Te2Se (space group C2) by rev-vdW-DF2 -> density 6.14 g/cm³
SrSnBi₂ (space group P4/mmm, #123) by r2SCAN+rVV10 -> density 8.48 g/cm³, energy above competing phases 80 meV/atom, cohesive energy 3.09 eV/atom, states at Fermi level 0.55 per eV per atom
ScTiN₂ (space group R-3m, #166) by PBEsol -> density 4.98 g/cm³, states at Fermi level 0.32 per eV per atom
MoPb₁₂S₂ (space group P-3m1, #164) by r2SCAN+rVV10 -> density 10.35 g/cm³, energy above competing phases 56 meV/atom, cohesive energy 3.43 eV/atom, states at Fermi level 0.45 per eV per atom
Ca₂OsH₆ (space group P-3m1, #164) by r²SCAN -> density 4.86 g/cm³, cohesive energy 3.48 eV/atom
CaBeAs₂ (space group P2₁/m, #11) by r²SCAN -> density 4.31 g/cm³, energy above competing phases 14 meV/atom, cohesive energy 3.70 eV/atom, states at Fermi level 0.02 per eV per atom
HfTi₂Sb (space group P4₂/mmc, #131) by r²SCAN -> density 8.54 g/cm³, energy above competing phases 101 meV/atom, cohesive energy 4.92 eV/atom, states at Fermi level 0.84 per eV per atom
MgSc₆S₈ (space group Fm-3m, #225) by PBEsol -> density 3.38 g/cm³, states at Fermi level 0.29 per eV per atom
CdSb₇As (space group P3m1, #156) by r2SCAN+rVV10 -> density 6.74 g/cm³, energy above competing phases 69 meV/atom, cohesive energy 2.63 eV/atom, states at Fermi level 0.23 per eV per atom
HfZrAu2Ga2 (space group P-6m2) by r²SCAN -> density 12.12 g/cm³, energy above competing phases -14 meV/atom, cohesive energy 4.74 eV/atom, states at Fermi level 0.29 per eV per atom
Ti₃Ru₄Sb (space group Im-3m, #229) by r²SCAN -> density 9.37 g/cm³, cohesive energy 5.87 eV/atom, states at Fermi level 0.706 per eV per atom
BaAlSi (space group P-6m2, #187) by r²SCAN -> density 3.82 g/cm³, energy above competing phases -35 meV/atom, cohesive energy 3.90 eV/atom, states at Fermi level 0.46 per eV per atom
FeGa₂Te₄ (space group I-4, #82) by r2SCAN+rVV10 -> density 5.56 g/cm³, energy above competing phases 32 meV/atom, cohesive energy 3.27 eV/atom
PdPtCl₆ (space group P-1, #2) by r2SCAN+rVV10 -> density 4.88 g/cm³, energy above competing phases 50 meV/atom, cohesive energy 2.92 eV/atom
ZnB2Se4 (space group I-4) by r²SCAN -> density 5.11 g/cm³, energy above competing phases 55 meV/atom, cohesive energy 3.76 eV/atom
Mn₂RhH (space group I-4m2, #119) by r²SCAN -> density 7.74 g/cm³, cohesive energy 3.78 eV/atom, states at Fermi level 0.28 per eV per atom
InTaS₂ (space group P-6m2, #187) by r2SCAN+rVV10 -> density 7.29 g/cm³, energy above competing phases -42 meV/atom, cohesive energy 5.31 eV/atom, states at Fermi level 0.33 per eV per atom
Li₂LaIn (space group P6₃/mmc, #194) by r²SCAN -> density 4.71 g/cm³, energy above competing phases 114 meV/atom, cohesive energy 2.66 eV/atom, states at Fermi level 0.48 per eV per atom
Ca₂C₆Te (space group P-3m1, #164) by PBE -> density 3.47 g/cm³, energy above competing phases -14 meV/atom, cohesive energy 6.34 eV/atom, states at Fermi level 0.12 per eV per atom
P₂Se₂S (space group P1, #1) by r2SCAN+D4 -> density 3.29 g/cm³, energy above competing phases 19 meV/atom
Hg₃HfTe₂F₆ (space group P-3m1, #164) by optB86b-vdW -> density 7.12 g/cm³, energy above competing phases 22 meV/atom
Bi₂ClF₅ (space group Cm, #8) by optB86b-vdW -> density 6.90 g/cm³
LuTaN₂ (space group R3m, #160) by r²SCAN -> density 13.60 g/cm³, energy above competing phases 125 meV/atom, cohesive energy 7.07 eV/atom
NaPa₃O₈ (space group C2/m, #12) by r2SCAN+rVV10 -> density 8.98 g/cm³, cohesive energy 7.46 eV/atom
Cu₂ZnSbSe₄ (space group I-42m, #121) by r²SCAN -> density 5.51 g/cm³, energy above competing phases 69 meV/atom, cohesive energy 3.06 eV/atom, states at Fermi level 0.44 per eV per atom
PbPdF4 (space group I4/mcm) by r²SCAN -> density 6.90 g/cm³, energy above competing phases -4 meV/atom, cohesive energy 3.73 eV/atom; vs lab value: density = 6.92 g/cm³ (KBrF4 type, X-ray)
defect chalcopyrite cadmium gallium selenide by r2SCAN+rVV10 -> density 5.28 g/cm³, energy above competing phases -18 meV/atom, cohesive energy 3.33 eV/atom; vs lab value: density = 5.32 g/cm³ (defect chalcopyrite)
Li₂PdPt (space group P-6m2, #187) by r2SCAN+rVV10 -> density 9.72 g/cm³, energy above competing phases 1 meV/atom, cohesive energy 3.94 eV/atom, states at Fermi level 0.29 per eV per atom
YCCl (space group C2/m, #12) by r2SCAN+rVV10 -> density 3.83 g/cm³, energy above competing phases 16 meV/atom, cohesive energy 6.00 eV/atom, states at Fermi level 0.23 per eV per atom
Pt2Si (space group Fm-3m) by r2SCAN+rVV10 -> density 15.16 g/cm³, cohesive energy 6.42 eV/atom, states at Fermi level 0.654 per eV per atom; vs lab value: Pt2Si (α, ZrH2 type, I4/mmm): density = 15.196 g/cm³ (at 34 at.% Si, X-ray density)
HoPd₅Ge₃ (space group Amm2, #38) by r²SCAN -> density 10.29 g/cm³, energy above competing phases 70 meV/atom, states at Fermi level 0.45 per eV per atom
Ba(SeH)₂ (space group Pnma, #62) by r2SCAN+rVV10 -> density 3.87 g/cm³, energy above competing phases 27 meV/atom, cohesive energy 3.42 eV/atom